[r2SCAN] LiHf4Ta14Re16Bi4 [#8]: computed band gap = 0.00 eV
[r2SCAN] RhPt6Ge [Amm2]: formation energy = -0.16 eV/atom
[r2SCAN] lithium titanium nitride Li2TiN2 [#73]: shear modulus = 63 GPa, Young's modulus = 157 GPa
[r2SCAN] Ca2PbO4 [Fd-3m]: formation energy = -2.28 eV/atom
[r2SCAN] Sc-Pd-Au compound Sc2PdAu [#225]: density = 8.76 g/cm³, energy above competing phases = 9 meV/atom, cohesive energy = 4.77 eV/atom, states at Fermi level = 0.68 per eV per atom
[r2SCAN+rVV10] KMg2Al2SbTe4 [#5]: volume = 33.8 Å³/atom
[r2SCAN] Mg-Zr-Zn compound Mg2Zr3Zn2 [#139], (001)-oriented surface: work function = 2.88 eV
[r2SCAN] sodium thorium iridium silicide Na2ThIr4Si4 [#139], (001)-oriented surface: surface energy = 0.28 J/m2
[r2SCAN+rVV10] Zn2GaSbN4 [P-3m1]: formation energy = 0.00 eV/atom
[HSE06] rubidium gallium hydride RbGaH3 [#2]: computed least direct gap = 4.32 eV
[r2SCAN] hafnium zinc nitride Hf2ZnN [#63], (001)-oriented surface: work function = 3.52 eV
[r2SCAN] LaTi3TaN5 [Pmmn]: bulk modulus = 243 GPa